Calculated properties

crystal; space group; functional; volume [Å³/atom]
SnSiO4; F-43m, no. 216; r²SCAN; 22.2